DFT results

According to AMSET without the carriers' screening of phonons (r2SCAN's bands fitted to HSE06's, with spin-orbit coupling), ordered Mg0.25Hg0.5Cd0.25S in I-42m, No. 121 has a mobility of electrons at 600 K by AMSET of 56 cm²/(V s), a peak power factor with electrons at 600 K by AMSET of 2.6 μW/(cm K²), a Seebeck coefficient with 10¹⁹ electrons per cm³ at 600 K by AMSET of -175 μV/K, a peak figure of merit with electrons at 600 K for an assumed lattice of 0.13, a mobility of electrons at 600 K by AMSET along the second-best axis of 56 cm²/(V s) and a rate at which polar phonons scatter electrons in the pure crystal at 600 K of 160.9 per ps. According to AMSET without the carriers' screening of phonons (r2SCAN's bands fitted to HSE06's, with spin-orbit coupling), ordered Sc2Se0.5S2.5 in Cm, No. 8 (temperature: 600, bands: hse06, carriers: electrons, doping: 19) has a mobility of electrons at 600 K by AMSET of 18 cm²/(V s), a mobility of electrons at 600 K by AMSET along the second-best axis of 21 cm²/(V s), a share of polar phonons in the pure crystal's scattering of electrons at 600 K of 98 %, a rate at which polar phonons scatter electrons in the pure crystal at 600 K of 195.2 per ps, a mobility with 10¹⁹ electrons per cm³ at 600 K by AMSET of 17 cm²/(V s) and a conductivity with 10¹⁹ electrons per cm³ at 600 K by AMSET of 27 S/cm. At the AMSET without the carriers' screening of phonons (r2SCAN's bands fitted to HSE06's, with spin-orbit coupling) level, BiGaS3 in P21/m shows a mobility of electrons at 600 K by AMSET of 9 cm²/(V s), a peak power factor with electrons at 600 K by AMSET of 3.9 μW/(cm K²), a Seebeck coefficient with 10¹⁹ electrons per cm³ at 600 K by AMSET of -368 μV/K, a peak figure of merit with electrons at 600 K for an assumed lattice of 0.21, a mobility of electrons at 600 K by AMSET along the second-best axis of 10 cm²/(V s) and a rate at which polar phonons scatter electrons in the pure crystal at 600 K of 277.1 per ps. According to AMSET without the carriers' screening of phonons (r2SCAN's bands fitted to HSE06's, with spin-orbit coupling), chalcostibite copper antimony disulfide has a mobility of electrons at 600 K by AMSET of 18 cm²/(V s), a peak power factor with electrons at 600 K by AMSET of 33.6 μW/(cm K²), a Seebeck coefficient with 10¹⁹ electrons per cm³ at 600 K by AMSET of -497 μV/K, a peak figure of merit with electrons at 600 K for an assumed lattice of 1.17, a mobility of electrons at 600 K by AMSET along the second-best axis of 23 cm²/(V s) and a rate at which polar phonons scatter electrons in the pure crystal at 600 K of 130.1 per ps. At the AMSET without the carriers' screening of phonons (r2SCAN's bands fitted to HSE06's, with spin-orbit coupling) level, YCuTe2 in P3m1, No. 156 (temperature: 600, bands: hse06, carriers: electrons, doping: 19) shows a mobility of electrons at 600 K by AMSET of 25 cm²/(V s), a mobility of electrons at 600 K by AMSET along the second-best axis of 35 cm²/(V s), a share of polar phonons in the pure crystal's scattering of electrons at 600 K of 94 %, a rate at which polar phonons scatter electrons in the pure crystal at 600 K of 114.7 per ps, a mobility with 10¹⁹ electrons per cm³ at 600 K by AMSET of 23 cm²/(V s) and a conductivity with 10¹⁹ electrons per cm³ at 600 K by AMSET of 36 S/cm. At the AMSET without the carriers' screening of phonons (r2SCAN's bands fitted to HSE06's, with spin-orbit coupling) level, chalcopyrite BeGeP2 shows a mobility of electrons at 600 K by AMSET of 165 cm²/(V s), a peak power factor with electrons at 600 K by AMSET of 39.7 μW/(cm K²), a Seebeck coefficient with 10¹⁹ electrons per cm³ at 600 K by AMSET of -365 μV/K, a peak figure of merit with electrons at 600 K for an assumed lattice of 1.07, a mobility of electrons at 600 K by AMSET along the second-best axis of 198 cm²/(V s) and a rate at which polar phonons scatter electrons in the pure crystal at 600 K of 21.2 per ps. According to AMSET, without screening, in r2SCAN with spin-orbit coupling, CsGaS2-mC16 in C2/c, No. 15 (temperature: 600, carriers: electrons, doping: 19) has a mobility of electrons at 600 K by AMSET of 2 cm²/(V s), a Seebeck coefficient with 10¹⁹ electrons per cm³ at 600 K by AMSET of -494 μV/K and a peak power factor with electrons at 600 K by AMSET of 4.1 μW/(cm K²). According to AMSET without the carriers' screening of phonons (r2SCAN's bands fitted to HSE06's, without spin-orbit coupling), Bi2Te2S in R-3m, No. 166 (temperature: 600, bands: hse06, carriers: electrons, doping: 19) has a mobility of electrons at 600 K by AMSET of 200 cm²/(V s), a mobility of electrons at 600 K by AMSET along the second-best axis of 235 cm²/(V s), a share of polar phonons in the pure crystal's scattering of electrons at 600 K of 95 %, a rate at which polar phonons scatter electrons in the pure crystal at 600 K of 60.9 per ps, a mobility with 10¹⁹ electrons per cm³ at 600 K by AMSET of 139 cm²/(V s) and a conductivity with 10¹⁹ electrons per cm³ at 600 K by AMSET of 223 S/cm. At the AMSET without the carriers' screening of phonons (r2SCAN's bands fitted to HSE06's, with spin-orbit coupling) level, CuIn5Se4S4 in C2, No. 5 (temperature: 600, bands: hse06, carriers: electrons, doping: 19) shows a mobility of electrons at 600 K by AMSET of 90 cm²/(V s), a mobility of electrons at 600 K by AMSET along the second-best axis of 88 cm²/(V s), a share of polar phonons in the pure crystal's scattering of electrons at 600 K of 97 %, a rate at which polar phonons scatter electrons in the pure crystal at 600 K of 92.6 per ps, a mobility with 10¹⁹ electrons per cm³ at 600 K by AMSET of 73 cm²/(V s) and a conductivity with 10¹⁹ electrons per cm³ at 600 K by AMSET of 117 S/cm. According to AMSET without the carriers' screening of phonons (r2SCAN's bands fitted to HSE06's, with spin-orbit coupling), BiGa2S4 in P4/nnc, No. 126 has a mobility of electrons at 600 K by AMSET of 1 cm²/(V s), a peak power factor with electrons at 600 K by AMSET of 1.2 μW/(cm K²), a Seebeck coefficient with 10¹⁹ electrons per cm³ at 600 K by AMSET of -492 μV/K, a peak figure of merit with electrons at 600 K for an assumed lattice of 0.07, a mobility of electrons at 600 K by AMSET along the second-best axis of 1 cm²/(V s) and a rate at which polar phonons scatter electrons in the pure crystal at 600 K of 446.5 per ps. At the AMSET without the carriers' screening of phonons (r2SCAN's bands fitted to HSE06's, with spin-orbit coupling) level, Ag2MgGeSe4 in I-4 shows a mobility of electrons at 600 K by AMSET of 129 cm²/(V s), a peak power factor with electrons at 600 K by AMSET of 4.6 μW/(cm K²), a Seebeck coefficient with 10¹⁹ electrons per cm³ at 600 K by AMSET of -172 μV/K, a peak figure of merit with electrons at 600 K for an assumed lattice of 0.23, a mobility of electrons at 600 K by AMSET along the second-best axis of 124 cm²/(V s) and a rate at which polar phonons scatter electrons in the pure crystal at 600 K of 70.8 per ps. According to AMSET without the carriers' screening of phonons (r2SCAN's bands fitted to HSE06's, with spin-orbit coupling), Na2AuSb in Cmcm, No. 63 has a mobility of electrons at 600 K by AMSET of 78 cm²/(V s), a peak power factor with electrons at 600 K by AMSET of 16.3 μW/(cm K²), a Seebeck coefficient with 10¹⁹ electrons per cm³ at 600 K by AMSET of -295 μV/K, a peak figure of merit with electrons at 600 K for an assumed lattice of 0.62, a mobility of electrons at 600 K by AMSET along the second-best axis of 30 cm²/(V s) and a rate at which polar phonons scatter electrons in the pure crystal at 600 K of 90.2 per ps. According to AMSET without the carriers' screening of phonons (r2SCAN's bands fitted to HSE06's, with spin-orbit coupling), Hg2BeTe3 in Cmc21, No. 36 has a mobility of electrons at 600 K by AMSET of 275 cm²/(V s), a Seebeck coefficient with 10¹⁹ electrons per cm³ at 600 K by AMSET of -122 μV/K, a mobility of electrons at 600 K by AMSET along the second-best axis of 270 cm²/(V s), a rate at which polar phonons scatter electrons in the pure crystal at 600 K of 55.3 per ps, a share of polar phonons in the pure crystal's scattering of electrons at 600 K of 96 % and a ratio of the best axis's peak power factor with electrons at 600 K by AMSET to the worst axis's at that doping of 5.0. According to AMSET without the carriers' screening of phonons (r2SCAN's bands fitted to HSE06's, with spin-orbit coupling), NaBiTe2 in R-3m has a mobility of electrons at 600 K by AMSET of 40 cm²/(V s), a peak power factor with electrons at 600 K by AMSET of 4.4 μW/(cm K²), a Seebeck coefficient with 10¹⁹ electrons per cm³ at 600 K by AMSET of -245 μV/K, a peak figure of merit with electrons at 600 K for an assumed lattice of 0.22, a mobility of electrons at 600 K by AMSET along the second-best axis of 58 cm²/(V s) and a rate at which polar phonons scatter electrons in the pure crystal at 600 K of 168.4 per ps. According to AMSET without the carriers' screening of phonons (r2SCAN's bands fitted to HSE06's, with spin-orbit coupling), AgZnGaSe3 in Cm, No. 8 has a mobility of electrons at 600 K by AMSET of 203 cm²/(V s), a peak power factor with electrons at 600 K by AMSET of 5.1 μW/(cm K²), a Seebeck coefficient with 10¹⁹ electrons per cm³ at 600 K by AMSET of -149 μV/K, a peak figure of merit with electrons at 600 K for an assumed lattice of 0.25, a mobility of electrons at 600 K by AMSET along the second-best axis of 193 cm²/(V s) and a rate at which polar phonons scatter electrons in the pure crystal at 600 K of 57.8 per ps. At the AMSET without the carriers' screening of phonons (r2SCAN's bands fitted to HSE06's, with spin-orbit coupling) level, LaRhTeO6 in P-31c, No. 163 shows a mobility of electrons at 600 K by AMSET of 1 cm²/(V s), a peak power factor with electrons at 600 K by AMSET of 2.5 μW/(cm K²), a Seebeck coefficient with 10¹⁹ electrons per cm³ at 600 K by AMSET of -560 μV/K, a peak figure of merit with electrons at 600 K for an assumed lattice of 0.15, a mobility of electrons at 600 K by AMSET along the second-best axis of 1 cm²/(V s) and a rate at which polar phonons scatter electrons in the pure crystal at 600 K of 534.2 per ps. At the AMSET without the carriers' screening of phonons (r2SCAN's bands fitted to HSE06's, with spin-orbit coupling) level, β-GaO(OH) in Pmn21 shows a mobility of electrons at 600 K by AMSET of 27 cm²/(V s), a peak power factor with electrons at 600 K by AMSET of 1.7 μW/(cm K²), a Seebeck coefficient with 10¹⁹ electrons per cm³ at 600 K by AMSET of -207 μV/K, a peak figure of merit with electrons at 600 K for an assumed lattice of 0.09, a mobility of electrons at 600 K by AMSET along the second-best axis of 28 cm²/(V s) and a rate at which polar phonons scatter electrons in the pure crystal at 600 K of 178.1 per ps. At the AMSET without the carriers' screening of phonons (r2SCAN's bands fitted to HSE06's, with spin-orbit coupling) level, Ba2ZnAs2 in Ibam, No. 72 shows a mobility of electrons at 600 K by AMSET of 11 cm²/(V s), a peak power factor with electrons at 600 K by AMSET of 11.8 μW/(cm K²), a Seebeck coefficient with 10¹⁹ electrons per cm³ at 600 K by AMSET of -357 μV/K, a peak figure of merit with electrons at 600 K for an assumed lattice of 0.30, a mobility of electrons at 600 K by AMSET along the second-best axis of 13 cm²/(V s) and a rate at which polar phonons scatter electrons in the pure crystal at 600 K of 240.6 per ps. At the AMSET without the carriers' screening of phonons (r2SCAN's bands fitted to HSE06's, with spin-orbit coupling) level, zinc-blende cadmium telluride (temperature: 600, bands: hse06, carriers: electrons, doping: 19) shows a mobility of electrons at 600 K by AMSET of 242 cm²/(V s), a mobility of electrons at 600 K by AMSET along the second-best axis of 242 cm²/(V s), a share of polar phonons in the pure crystal's scattering of electrons at 600 K of 96 %, a rate at which polar phonons scatter electrons in the pure crystal at 600 K of 60.5 per ps, a mobility with 10¹⁹ electrons per cm³ at 600 K by AMSET of 169 cm²/(V s) and a conductivity with 10¹⁹ electrons per cm³ at 600 K by AMSET of 270 S/cm. At the AMSET without the carriers' screening of phonons (r2SCAN's bands fitted to HSE06's, with spin-orbit coupling) level, Bi2GeTe4 in R-3m, No. 166 shows a mobility of electrons at 600 K by AMSET of 112 cm²/(V s), a peak power factor with electrons at 600 K by AMSET of 18.8 μW/(cm K²), a Seebeck coefficient with 10¹⁹ electrons per cm³ at 600 K by AMSET of -146 μV/K, a peak figure of merit with electrons at 600 K for an assumed lattice of 0.43, a mobility of electrons at 600 K by AMSET along the second-best axis of 159 cm²/(V s) and a rate at which polar phonons scatter electrons in the pure crystal at 600 K of 78.1 per ps. According to AMSET without the carriers' screening of phonons (r2SCAN's bands fitted to HSE06's, with spin-orbit coupling), ZnAl2GeN4 in I-42m has a mobility of electrons at 600 K by AMSET of 106 cm²/(V s), a peak power factor with electrons at 600 K by AMSET of 3.9 μW/(cm K²), a Seebeck coefficient with 10¹⁹ electrons per cm³ at 600 K by AMSET of -200 μV/K, a peak figure of merit with electrons at 600 K for an assumed lattice of 0.20, a mobility of electrons at 600 K by AMSET along the second-best axis of 116 cm²/(V s) and a rate at which polar phonons scatter electrons in the pure crystal at 600 K of 49.9 per ps. According to AMSET without the carriers' screening of phonons (r2SCAN's bands fitted to HSE06's, with spin-orbit coupling), SrP3 in C2/m, No. 12 has a mobility of electrons at 600 K by AMSET of 35 cm²/(V s), a peak power factor with electrons at 600 K by AMSET of 14.8 μW/(cm K²), a Seebeck coefficient with 10¹⁹ electrons per cm³ at 600 K by AMSET of -351 μV/K, a peak figure of merit with electrons at 600 K for an assumed lattice of 0.56, a mobility of electrons at 600 K by AMSET along the second-best axis of 21 cm²/(V s) and a rate at which polar phonons scatter electrons in the pure crystal at 600 K of 108.6 per ps. According to AMSET without the carriers' screening of phonons (r2SCAN's bands fitted to HSE06's, with spin-orbit coupling), K2ZnTe2 in Ibam, No. 72 has a mobility of electrons at 600 K by AMSET of 5 cm²/(V s), a peak power factor with electrons at 600 K by AMSET of 3.6 μW/(cm K²), a Seebeck coefficient with 10¹⁹ electrons per cm³ at 600 K by AMSET of -419 μV/K, a peak figure of merit with electrons at 600 K for an assumed lattice of 0.19, a mobility of electrons at 600 K by AMSET along the second-best axis of 5 cm²/(V s) and a rate at which polar phonons scatter electrons in the pure crystal at 600 K of 455.4 per ps. According to AMSET without the carriers' screening of phonons (r2SCAN's bands fitted to HSE06's, with spin-orbit coupling), Pb2Bi2Te4S in P-3m1, No. 164 has a mobility of electrons at 600 K by AMSET of 69 cm²/(V s), a peak power factor with electrons at 600 K by AMSET of 26.3 μW/(cm K²), a Seebeck coefficient with 10¹⁹ electrons per cm³ at 600 K by AMSET of -250 μV/K, a peak figure of merit with electrons at 600 K for an assumed lattice of 0.50, a mobility of electrons at 600 K by AMSET along the second-best axis of 96 cm²/(V s) and a rate at which polar phonons scatter electrons in the pure crystal at 600 K of 102.4 per ps. At the AMSET without the carriers' screening of phonons (r2SCAN's bands fitted to HSE06's, with spin-orbit coupling) level, YCuS2 in Pnma, No. 62 shows a mobility of electrons at 600 K by AMSET of 7 cm²/(V s), a peak power factor with electrons at 600 K by AMSET of 12.1 μW/(cm K²), a Seebeck coefficient with 10¹⁹ electrons per cm³ at 600 K by AMSET of -481 μV/K, a peak figure of merit with electrons at 600 K for an assumed lattice of 0.49, a mobility of electrons at 600 K by AMSET along the second-best axis of 1 cm²/(V s) and a rate at which polar phonons scatter electrons in the pure crystal at 600 K of 286.1 per ps. According to AMSET without the carriers' screening of phonons (r2SCAN's bands fitted to HSE06's, with spin-orbit coupling), NaInS2 in R-3m, No. 166 has a mobility of electrons at 600 K by AMSET of 16 cm²/(V s), a peak power factor with electrons at 600 K by AMSET of 7.4 μW/(cm K²), a Seebeck coefficient with 10¹⁹ electrons per cm³ at 600 K by AMSET of -360 μV/K, a peak figure of merit with electrons at 600 K for an assumed lattice of 0.33, a mobility of electrons at 600 K by AMSET along the second-best axis of 18 cm²/(V s) and a rate at which polar phonons scatter electrons in the pure crystal at 600 K of 254.9 per ps. According to AMSET without the carriers' screening of phonons (r2SCAN's bands fitted to HSE06's, with spin-orbit coupling), stannite-type silver zinc tin sulfide has a mobility of electrons at 600 K by AMSET of 108 cm²/(V s), a peak power factor with electrons at 600 K by AMSET of 4.7 μW/(cm K²), a Seebeck coefficient with 10¹⁹ electrons per cm³ at 600 K by AMSET of -188 μV/K, a peak figure of merit with electrons at 600 K for an assumed lattice of 0.24, a mobility of electrons at 600 K by AMSET along the second-best axis of 114 cm²/(V s) and a rate at which polar phonons scatter electrons in the pure crystal at 600 K of 71.4 per ps. According to AMSET without the carriers' screening of phonons (r2SCAN's bands fitted to HSE06's, with spin-orbit coupling), InSb3Se6 in R3m, No. 160 has a mobility of electrons at 600 K by AMSET of 103 cm²/(V s), a peak power factor with electrons at 600 K by AMSET of 12.0 μW/(cm K²), a Seebeck coefficient with 10¹⁹ electrons per cm³ at 600 K by AMSET of -194 μV/K, a peak figure of merit with electrons at 600 K for an assumed lattice of 0.31, a mobility of electrons at 600 K by AMSET along the second-best axis of 127 cm²/(V s) and a rate at which polar phonons scatter electrons in the pure crystal at 600 K of 71.7 per ps. At the AMSET without the carriers' screening of phonons (r2SCAN's bands fitted to HSE06's, with spin-orbit coupling) level, Sn2Sb2Te5 in P-3m1, No. 164 shows a mobility of electrons at 600 K by AMSET of 47 cm²/(V s), a Seebeck coefficient with 10¹⁹ electrons per cm³ at 600 K by AMSET of -326 μV/K, a mobility of electrons at 600 K by AMSET along the second-best axis of 69 cm²/(V s), a rate at which polar phonons scatter electrons in the pure crystal at 600 K of 56.2 per ps, a share of polar phonons in the pure crystal's scattering of electrons at 600 K of 87 % and a conductivity with 10¹⁹ electrons per cm³ at 600 K by AMSET of 79 S/cm. At the AMSET without the carriers' screening of phonons (r2SCAN's bands fitted to HSE06's, with spin-orbit coupling) level, InSiSe3 in P-31m, No. 162 shows a mobility of electrons at 600 K by AMSET of 119 cm²/(V s), a peak power factor with electrons at 600 K by AMSET of 4.7 μW/(cm K²), a Seebeck coefficient with 10¹⁹ electrons per cm³ at 600 K by AMSET of -170 μV/K, a peak figure of merit with electrons at 600 K for an assumed lattice of 0.22, a mobility of electrons at 600 K by AMSET along the second-best axis of 128 cm²/(V s) and a rate at which polar phonons scatter electrons in the pure crystal at 600 K of 84.5 per ps. According to AMSET without the carriers' screening of phonons (r2SCAN's bands fitted to HSE06's, with spin-orbit coupling), LaY3Se6 in P21/m, No. 11 has a mobility of electrons at 600 K by AMSET of 9 cm²/(V s), a peak power factor with electrons at 600 K by AMSET of 3.1 μW/(cm K²), a Seebeck coefficient with 10¹⁹ electrons per cm³ at 600 K by AMSET of -338 μV/K, a peak figure of merit with electrons at 600 K for an assumed lattice of 0.17, a mobility of electrons at 600 K by AMSET along the second-best axis of 7 cm²/(V s) and a rate at which polar phonons scatter electrons in the pure crystal at 600 K of 266.8 per ps. According to AMSET without the carriers' screening of phonons (r2SCAN's bands fitted to HSE06's, with spin-orbit coupling), stannite-type CuZn2InSe4 has a mobility of electrons at 600 K by AMSET of 246 cm²/(V s), a peak power factor with electrons at 600 K by AMSET of 5.7 μW/(cm K²), a Seebeck coefficient with 10¹⁹ electrons per cm³ at 600 K by AMSET of -145 μV/K, a peak figure of merit with electrons at 600 K for an assumed lattice of 0.28, a mobility of electrons at 600 K by AMSET along the second-best axis of 248 cm²/(V s) and a rate at which polar phonons scatter electrons in the pure crystal at 600 K of 49.7 per ps.